DFT results

We ran r²SCAN molecular dynamics on a recoiling Si atom in Si (space group Fd-3m) (bonded to 4 Si, 144-atom cell at 0 K, kicked about 3° off [311], 32° from pointing at a bonded neighbour, on a line that passes 1.2 Å from the Si atom 2.0 Å ahead, one trajectory after a recoil of 24.8 eV) (remark: from the last frame, without relaxing) and found that its number of silicon vacancies remaining is 1, its final N_int + N_off-site + N_antisite is 1, its number of atoms relocated to another lattice site of their own species is 2 and its distance between the initial and final positions of the primary knock-on atom (PKA) is 5.4 angstrom.